Formula; Space group; Method; Result; experiment
t-LiMnO₂; -; r2SCAN meta-GGA; "density 4.25 g/cm³; energy above competing phases 18 meV/atom; cohesive energy 4.81 eV/atom"; LiMnO2 (orthorhombic, Pmmn): density 4.2 g/cm³
ZnAl₂O₄ spinel; No. 227; r2SCAN meta-GGA; "density 4.62 g/cm³; energy above competing phases -66 meV/atom; cohesive energy 5.76 eV/atom"; density 4.62 g/cm³ (gahnite, 298 K)
B2 MgRh; -; r2SCAN meta-GGA; "density 7.16 g/cm³; energy above competing phases -59 meV/atom; cohesive energy 4.04 eV/atom; states at Fermi level 0.45 per eV per atom"; -
AgAlSnS4; I-4; r2SCAN+rVV10; "density 3.84 g/cm³; energy above competing phases 39 meV/atom; cohesive energy 3.94 eV/atom"; -
C14 Laves phase Mg₂Cu₃Si; -; r2SCAN meta-GGA; "density 5.31 g/cm³; energy above competing phases -75 meV/atom; cohesive energy 3.54 eV/atom; states at Fermi level 0.20 per eV per atom"; -
SrY2O2; I4/mmm; DFT (PBEsol); "density 3.66 g/cm³; energy above competing phases 81 meV/atom; states at Fermi level 0.65 per eV per atom"; -
As3 Nd1 Th2; No. 71; r2SCAN+rVV10; "density 8.54 g/cm³; energy above competing phases 0 meV/atom; states at Fermi level 0.46 per eV per atom"; -
As1 Bi1 Ge1 Zn1; No. 160; r2SCAN+rVV10; "density 6.49 g/cm³; energy above competing phases 266 meV/atom; cohesive energy 2.69 eV/atom; states at Fermi level 0.34 per eV per atom"; -
Hf6 N2 O1; No. 162; r2SCAN meta-GGA; "density 13.51 g/cm³; energy above competing phases 40 meV/atom; cohesive energy 7.20 eV/atom; states at Fermi level 0.64 per eV per atom"; -
Bi1 Nb1 Ti2; No. 131; DFT (PBEsol); "density 9.04 g/cm³; energy above competing phases 71 meV/atom; states at Fermi level 1.71 per eV per atom"; -
pyrochlore Y₂V₂O₇; -; r2SCAN meta-GGA; "density 5.21 g/cm³; energy above competing phases 49 meV/atom; cohesive energy 6.65 eV/atom; states at Fermi level 0.09 per eV per atom"; -
Mn2 O12 S3 Tl2; No. 198; r2SCAN+U; "density 5.00 g/cm³; energy above competing phases -21 meV/atom"; density 5.006 g/cm³ (langbeinite, X-ray density)
Hg1 Na2 Si1 Te4; No. 82; r2SCAN meta-GGA; "density 4.59 g/cm³; energy above competing phases 39 meV/atom; cohesive energy 2.57 eV/atom"; -
GeSe2; P42/nmc; r2SCAN+rVV10; "density 4.99 g/cm³; energy above competing phases 31 meV/atom; cohesive energy 3.43 eV/atom"; "GeSe2 (amorphous): density 4.16 g/cm³ (293 K); GeSe2 (phase not stated): cohesive energy 3.14 eV per atom (heats of formation)"
Hg1 In1 Na1; No. 187; r2SCAN meta-GGA; "density 7.52 g/cm³; energy above competing phases -6 meV/atom; states at Fermi level 0.28 per eV per atom"; -
LaNiC2; Amm2; r2SCAN meta-GGA; "density 6.62 g/cm³; energy above competing phases -33 meV/atom; cohesive energy 6.29 eV/atom; states at Fermi level 0.50 per eV per atom"; -
Bi2 O1 S2; No. 12; r2SCAN+rVV10; "density 7.11 g/cm³; energy above competing phases 56 meV/atom; cohesive energy 3.55 eV/atom"; -
Mg1 O5 Si2; No. 55; r2SCAN meta-GGA; "density 3.81 g/cm³; energy above competing phases 147 meV/atom; cohesive energy 6.06 eV/atom"; -
Ca3 Cd1 Te4; No. 215; r2SCAN+rVV10; "density 3.73 g/cm³; energy above competing phases 275 meV/atom; cohesive energy 3.55 eV/atom"; -
Ba1 O4 Sn3; No. 160; r2SCAN meta-GGA; "density 5.63 g/cm³; energy above competing phases 185 meV/atom; cohesive energy 4.57 eV/atom"; -
Ba4 Mo3 O10; No. 139; r2SCAN meta-GGA; "density 6.80 g/cm³; energy above competing phases 1 meV/atom; cohesive energy 5.80 eV/atom; states at Fermi level 0.29 per eV per atom"; -
Ir1 O9 V3; No. 15; r2SCAN meta-GGA; "density 4.07 g/cm³; energy above competing phases 3 meV/atom; cohesive energy 5.76 eV/atom"; -
Mn1 Sn2; No. 140; r2SCAN meta-GGA; "density 7.68 g/cm³; energy above competing phases 49 meV/atom; cohesive energy 3.23 eV/atom; states at Fermi level 0.36 per eV per atom"; -
Br5 Cs2 Sb1; No. 62; r2SCAN+rVV10; "density 4.29 g/cm³; energy above competing phases 10 meV/atom; cohesive energy 2.90 eV/atom"; -
Hf3ZrN2; Pm; r2SCAN meta-GGA; "density 11.68 g/cm³; energy above competing phases 5 meV/atom; cohesive energy 7.09 eV/atom; states at Fermi level 0.40 per eV per atom"; -
F1 N1 Zr1; No. 14; r2SCAN meta-GGA; "density 5.43 g/cm³; energy above competing phases -100 meV/atom; cohesive energy 6.62 eV/atom"; -
Ga1 La3 O1 S5; No. 62; r2SCAN meta-GGA; "density 5.00 g/cm³; energy above competing phases -10 meV/atom; cohesive energy 5.58 eV/atom"; -
Eu1 In2 Rh1; No. 63; r2SCAN meta-GGA; "density 8.80 g/cm³; energy above competing phases -37 meV/atom; cohesive energy 3.76 eV/atom; states at Fermi level 0.71 per eV per atom"; -
alumotantite (AlTaO₄); -; r2SCAN meta-GGA; "density 7.52 g/cm³; energy above competing phases -27 meV/atom; cohesive energy 7.03 eV/atom"; density 7.47 g/cm³ (alumotantite)
Se2 Y1; No. 12; r2SCAN meta-GGA; "density 4.85 g/cm³; energy above competing phases 59 meV/atom; cohesive energy 4.84 eV/atom"; -
Ag3 O1; No. 162; DFT (PBEsol); "density 9.54 g/cm³; energy above competing phases 5 meV/atom; states at Fermi level 0.18 per eV per atom"; -
O5 P1 Ta1; No. 62; r2SCAN meta-GGA; "density 4.75 g/cm³; energy above competing phases -171 meV/atom; cohesive energy 6.46 eV/atom"; -